{"compound": "In4AlN5", "space_group": "I-4", "method": "r²SCAN", "volume [Å³ per atom]": 14.4}
{"compound": "tetragonal CuNi4Pd4", "space_group": "I4/mmm", "method": "r²SCAN", "density [g/cm³]": 10.52, "energy above competing phases [meV/atom]": 29, "cohesive energy [eV/atom]": 4.33, "states at Fermi level [per eV per atom]": 0.62}
{"compound": "cubic Hf9Zn7 (310)", "space_group": "Pm-3m", "method": "r²SCAN", "surface energy [J/m²]": 2.01}
{"compound": "triclinic GeIr2O5", "space_group": "P1", "method": "r²SCAN", "volume [Å³ per atom]": 10.6}
{"compound": "monoclinic IrO5Ru2", "space_group": "C2/c", "method": "r²SCAN", "formation energy [eV per atom]": -0.92}
{"compound": "ferberite (FeWO4)", "space_group": "P2/c", "expt.": "formation enthalpy -1155 kJ/mol (298 K)", "method": "r2SCAN+U", "formation energy [eV per atom]": -2.04}
{"compound": "ScHfMnCo3", "space_group": "R3m", "method": "r2SCAN+rVV10", "bulk modulus [GPa]": 140}
{"compound": "BiRhO3", "space_group": "R3c", "method": "r²SCAN", "density [g/cm³]": 9.65, "energy above competing phases [meV/atom]": 37, "cohesive energy [eV/atom]": 4.31}
{"compound": "orthorhombic CaNiO2", "space_group": "Pmmn", "method": "r2SCAN+U", "shear modulus [GPa]": 68, "Young's modulus [GPa]": 174}
{"compound": "rhombohedral CoFe3Sc2", "space_group": "R-3m", "method": "r²SCAN", "bulk modulus [GPa]": 128}
{"compound": "tetragonal Al2CFe2Y (001)", "space_group": "P4/mmm", "system": "ISPIN = 1", "method": "PBEsol", "work function [eV]": 3.20}
{"compound": "orthorhombic AuBiCs2 (001)", "space_group": "Cmme", "method": "r²SCAN", "ionization energy [eV]": 2.45}
{"compound": "monoclinic Al2Co2Si3", "space_group": "C2/m", "method": "r²SCAN", "density [g/cm³]": 4.39, "cohesive energy [eV/atom]": 4.71, "states at Fermi level [per eV per atom]": 0.378}
{"compound": "tetragonal O2Sc2Sr", "space_group": "P4/mmm", "method": "r²SCAN", "remark": "the magnetic order is undecided", "magnetic moment [μB per atom]": 0.00}
{"compound": "MnGeO4", "space_group": "I41md", "method": "HSE06", "calculated least direct gap [eV]": 2.86, "calculated band gap with spin-orbit coupling [eV]": 2.51, "density [g/cm³]": 5.76, "energy above competing phases [meV/atom]": 4}
{"compound": "Mg3NiO4", "space_group": "Pm-3m", "method": "r²SCAN", "calculated least direct gap [eV]": 2.85}